First-principles data

According to HSE06+D3(BJ), trigonal In1 S1 Sb1 Se2 in P3m1, no. 156 (+1% strain along the [11-20] axis, no transverse cell relaxation) has an onset of strong absorption (10 per μm) of 1.934 eV, a reflectance at 589 nm of 45.51 %, a refractive index at 589 nm of 4.964, an extinction coefficient at 589 nm of 0.931, a refractive index at 193 nm of 1.043 and an extinction coefficient at 193 nm of 1.911.
At the MN15 level, tetragonal BaTiO3 in P4mm (+1.8% shear strain between [100] and [001]) shows an onset of strong absorption (10 per μm) of 5.938 eV, a reflectance at 589 nm of 12.59 %, a refractive index at 589 nm of 2.100, an extinction coefficient at 589 nm of 0.000, a refractive index at 193 nm of 2.895 and an extinction coefficient at 193 nm of 0.464. In experiments on unstrained BaTiO3 (P4mm), the refractive index is 2.4 (average index).
At the mBEEF level, triclinic Ba1 O12 Sc2 Te4 in P-1, no. 2 (-3.6% strain along the [100] axis, no transverse cell relaxation) shows an onset of strong absorption (10 per μm) of 4.213 eV, a reflectance at 589 nm of 11.92 %, a refractive index at 589 nm of 2.055, an extinction coefficient at 589 nm of 0.000, a refractive index at 193 nm of 2.290 and an extinction coefficient at 193 nm of 1.230.
At the HSE06+D3(BJ) level, triclinic CH6N3O4Re in P-1, no. 2 (P = 6 GPa) shows an onset of strong absorption (10 per μm) of 5.423 eV, a reflectance at 589 nm of 10.56 %, a refractive index at 589 nm of 1.963, an extinction coefficient at 589 nm of 0.000, a refractive index at 193 nm of 1.889 and an extinction coefficient at 193 nm of 1.057.
According to DFT (r2SCAN), Th4N2As2SO in C222 has an onset of strong absorption (10 per μm) of 1.553 eV, a reflectance at 589 nm of 35.06 %, a refractive index at 589 nm of 3.725, an extinction coefficient at 589 nm of 0.786, a refractive index at 193 nm of 1.651 and an extinction coefficient at 193 nm of 1.651.
At the DFT (PBEsol) level, Na3ScF6 in Fm-3m shows an onset of strong absorption (10 per μm) of 7.178 eV, a reflectance at 589 nm of 3.072 %, a refractive index at 589 nm of 1.425, an extinction coefficient at 589 nm of 0.000, a refractive index at 193 nm of 1.665 and an extinction coefficient at 193 nm of 0.102. Experiment gives Na3ScF6 (β, P21/c) a refractive index of 1.368 (at 589 nm, in the basal plane).
At the hybrid DFT (HSE06) level, Zn5CdGeO8 in Immm shows an onset of strong absorption (10 per μm) of 4.661 eV, a reflectance at 589 nm of 10.25 %, a refractive index at 589 nm of 1.942, an extinction coefficient at 589 nm of 0.000, a refractive index at 193 nm of 2.210 and an extinction coefficient at 193 nm of 0.432.
According to M11, NaCl-type magnesium telluride (under uniaxial strain of +1% in the [001] direction) has an onset of strong absorption (10 per μm) of 8.087 eV, a reflectance at 589 nm of 12.87 %, a refractive index at 589 nm of 2.119, an extinction coefficient at 589 nm of 0.000, a refractive index at 193 nm of 2.547 and an extinction coefficient at 193 nm of 0.000.
According to rev-vdW-DF2, 2H-tungsten ditelluride (P = 2 GPa) has an onset of strong absorption (10 per μm) of 1.373 eV, a reflectance at 589 nm of 47.70 %, a refractive index at 589 nm of 4.892, an extinction coefficient at 589 nm of 1.643, a refractive index at 193 nm of 1.648 and an extinction coefficient at 193 nm of 2.236.
According to rMS-RPBEl, Rb2NaCoH6 in P-3m1 has an onset of strong absorption (10 per μm) of 4.502 eV, a reflectance at 589 nm of 7.095 %, a refractive index at 589 nm of 1.726, an extinction coefficient at 589 nm of 0.000, a refractive index at 193 nm of 1.250 and an extinction coefficient at 193 nm of 0.549.
According to DFT (PBEsol), monoclinic Pb5 Se4 Te4 Zn3 in Cm, no. 8 has an onset of strong absorption (10 per μm) of 1.580 eV, a reflectance at 589 nm of 43.64 %, a refractive index at 589 nm of 4.192, an extinction coefficient at 589 nm of 1.672, a refractive index at 193 nm of 1.193 and an extinction coefficient at 193 nm of 1.840.
At the r2SCAN+rVV10 level, Mg2Ge5ZnO8 in P4mm (at 1 GPa) shows an onset of strong absorption (10 per μm) of 3.003 eV, a reflectance at 589 nm of 21.30 %, a refractive index at 589 nm of 2.707, an extinction coefficient at 589 nm of 0.133, a refractive index at 193 nm of 1.691 and an extinction coefficient at 193 nm of 1.251.
According to DFT (PBEsol), monoclinic In1 N8 Sc1 Y6 in P2/m, no. 10 has an onset of strong absorption (10 per μm) of 1.331 eV, a reflectance at 589 nm of 28.76 %, a refractive index at 589 nm of 3.054, an extinction coefficient at 589 nm of 0.845, a refractive index at 193 nm of 2.440 and an extinction coefficient at 193 nm of 1.541.
At the DFT (PBEsol) level, rhombohedral O12 Pb1 Sn1 Sr8 in R-3, no. 148 (under uniaxial strain of -2% in the [11-20] direction) shows an onset of strong absorption (10 per μm) of 3.264 eV, a reflectance at 589 nm of 13.91 %, a refractive index at 589 nm of 2.190, an extinction coefficient at 589 nm of 0.000, a refractive index at 193 nm of 2.252 and an extinction coefficient at 193 nm of 0.832.
According to v2-sregTM, 4H-zinc sulfide (under biaxial strain of +1% in the (11-20) plane) has an onset of strong absorption (10 per μm) of 3.764 eV, a reflectance at 589 nm of 20.26 %, a refractive index at 589 nm of 2.637, an extinction coefficient at 589 nm of 0.002, a refractive index at 193 nm of 2.333 and an extinction coefficient at 193 nm of 2.100. When unstrained ZnS (phase not stated) is measured, the refractive index is 2.26 (below the gap).
According to DFT (PBEsol), orthorhombic Ag2 Ca1 S4 Si1 in Pmn21, no. 31 has an onset of strong absorption (10 per μm) of 3.029 eV, a reflectance at 589 nm of 23.00 %, a refractive index at 589 nm of 2.843, an extinction coefficient at 589 nm of 0.006, a refractive index at 193 nm of 1.978 and an extinction coefficient at 193 nm of 1.465.